Q: What does r2SCAN+rVV10 give for NF₃ on the α-cristobalite SiO₂(101) facet with 4.9 Si–CH₃ moieties per nm² (coverage 0.61 per nm², reacted: split into CH3NF2 (with CH3 from the surface, unbound) and F (on Si), 1 F-N bond opened) (remark: not checked against measurements; other products may be lower)?
A: The reaction energy for chemisorption from the gas, with reaction at the surface (negative = exothermic) is -3.46 eV.

Task: estimate the transition-state theory on HSE06-D3(BJ)//r2SCAN+rVV10 result for MoCl5 adsorbed on a full inhibitor layer of aniline (bound by aniline + OH* → C6H6N* + H2O; 2.7 per nm²), less one molecule per cell, on OH-terminated amorphous TiO₂ (4.1 OH nm⁻²) (1.46 nm² surface unit cell) (remark: not checked against measurements; one patch of a glass that a learned potential made; with estimated vibrations).
Answer: activation energy for molecular desorption from the Arrhenius equation at 400 °C 1.93 eV, log10 of the first-order rate constant for molecular desorption in s⁻¹ at 250 °C -0.1, log10 of the first-order rate constant for molecular desorption in s⁻¹ at 400 °C 4.1 and log10 of the first-order rate constant for molecular desorption in s⁻¹ at 550 °C 6.7

Q: What does r2SCAN+rVV10 give for the reaction SiH3CH3(g) → SiH2CH3* + H* (dissociative adsorption; SiH2CH3 goes to the Ge atom and H to the B atom) at the two atoms of one dimer (bare Ge and bare B) on clean Ge(001)-(2×1) (surface cell area 2.56 nm²) (remark: not checked against measurements)?
A: The energy change on going from the separated reactants to the product is -1.76 eV.

Q: What does LAK on r2SCAN geometries give for an O atom (bonded to 1 In, 1 Ga and 1 Zn; 3.07 Å from the defect) at an O vacancy holding two H (charge 0; as two H on metals; the missing O was bonded to 2 In and 2 Zn; nearest metals In at 1.9 Å, In at 2.2 Å, Zn at 2.3 Å, Zn at 2.3 Å and Ga at 3.4 Å) in a-InGaZnO₄ (low density, 5.24 g/cc) (remark: such values missed their lab check; a learned potential made the glass)?
A: The nuclear quadrupole coupling constant C_Q of ¹⁷O is -4.24 MHz.

Q: What does RPBE give for pseudomorphic Co on bare TaC(100) (remark: the same calculation in r2SCAN+rVV10 missed its lab check on wetting)?
A: The energy change per atom on transferring metal from its unstrained bulk to monolayer 1 (negative when it wets) is 0.99 eV, the formation energy per atom of monolayer 2 relative to the unstrained bulk metal is -0.13 eV, the formation energy per atom of monolayer 3 relative to the unstrained bulk metal is 0.14 eV, the Δγ for the first monolayer, bulk-metal reference is 1.61 J/m2 and the Eb per atom at 1 ML vs. free atoms (positive = bound) is 3.36 eV.

Q: What does binary-encounter-Bethe (BEB) theory on Hartree-Fock orbitals with an ωB97M-V threshold give for gaseous BCl(OH)2 (name: chlorodihydroxyborane) (remark: not checked against measurements)?
A: The electron-impact ionisation rate coefficient for Maxwellian electrons at kT = 2 eV is 6.5e-17 m³/s, the electron-impact ionisation rate coefficient for Maxwellian electrons at kT = 3 eV is 7.7e-16 m³/s, the electron-impact ionisation rate coefficient for Maxwellian electrons at kT = 5 eV is 6.6e-15 m³/s and the electron-impact ionisation rate coefficient for Maxwellian electrons at kT = 10 eV is 4.3e-14 m³/s.

Q: What does LAK on r2SCAN geometries give for SnO2 (P42/mnm) with As on 4.17% of the Sn sites (1.1×10²¹ cm⁻³) (periodic array of neutral dopants, at the undoped r2SCAN lattice, no spin-orbit coupling) (remark: not checked against measurements)?
A: The rigid-band EF − E_CBM of the pure host at equal electron concentration is 1.250 eV and the density of states at EF with the host bands unperturbed and EF shifted to give the same electron concentration is 1.8e+21 per eV per cm³.

Q: What does RPBE on rescaled rev-vdW-DF2 geometries give for atomic nitrogen incorporated interstitially just below the (110)-oriented W surface (N coverage 5.3 atoms/nm² (3 per cell), most weakly bound atom at its most stable site 2.15–4.3 Å below the surface, the rest staying adsorbed) (remark: the same calculation in rev-vdW-DF2 missed its lab check on pure metals)?
A: The ΔE relative to on-surface N is 2.90 eV.

Task: estimate the HSE06 on r2SCAN geometries result for a Ga atom (neighbours O at 1.87, 1.89 and 1.90 Å; H at 1.56 Å; nearest metal Ga at 2.93 Å; 1.56 Å from the defect) at an O vacancy holding two H (charge +2; as one H on metal and a hydroxyl; the missing O was bonded to 1 In, 1 Ga and 2 Zn; nearest metals Ga at 1.7 Å, Zn at 2.1 Å, Zn at 2.3 Å, In at 2.8 Å and Ga at 3.5 Å) in a-InGaZnO (In:Ga:Zn = 1:3:2) (remark: such values missed their lab check; a learned potential made the glass).
Answer: ⁷¹Ga quadrupolar coupling constant C_Q 20.0 MHz and EFG asymmetry parameter η 0.76

Task: estimate the LDA result for polar Pca2₁ Hf₀.₅Zr₀.₅O₂ containing Sr on 3.12% of cation sites together with compensating O-site vacancies on 1.56% of O sites ((001) film, +1% biaxial strain, one Zr₁₆Hf₁₅SrO₆₃ SQS) (remark: not checked against measurements).
Answer: mean strain-clamped static permittivity, electronic plus ionic 23.9, static relative permittivity εr along the film normal at constant strain 24.7, mean electronic dielectric constant 5.27, static k value along the long a-axis at fixed strain 21.1, static relative permittivity εr along the b axis at constant strain 26.0 and εcc(0) at fixed strain, c being the polar axis 24.7

Task: estimate the r2SCAN with semicore states result for an O atom (bonded to 4 In at 2.18 to 2.31 Å) in amorphous In₂O₃ (a-In₂O₃) (defect-free quenched configuration #3) (remark: such values missed their lab check; a learned potential made the glass).
Answer: nuclear quadrupole coupling constant C_Q of ¹⁷O -1.87 MHz

Task: estimate the ωB97M-V//r2SCAN+rVV10 with a CCSD(T) cluster correction result for the etch step (*Si)2GeF2 + HF(g) → (*Si)GeF3 + *SiH (HF breaking the Ge-Si back bond; once the site has reacted with 1 F2) on F-terminated Si₀.₅Ge₀.₅(100)-(2×1) surface with one F per dimer atom (starting geometry around one Ge atom: Ge-F bonds of 1.72 and 1.77 Å, Ge-Si bonds of 2.39 and 2.40 Å, in a cell of 1.22 nm²) (remark: r2SCAN+rVV10 missed its lab check on barriers; one random arrangement of the alloy).
Answer: reaction barrier with respect to the adsorbed reactant 2.33 eV, relative energy of the transition state, with the separated reactants as zero 1.82 eV and activation energy of the reverse reaction 2.06 eV